Calculated properties

LAK on r²SCAN geometries predicts that a Ga atom (bonded to 5 O at 1.87 to 2.14 Å) in amorphous InGaO_x (In/Ga = 1/2) (undefected host, quenched structure no. 7) (remark: such values missed their lab check; a learned potential made the glass) has a NQCC C_Q for Ga-71 of 16.9 MHz.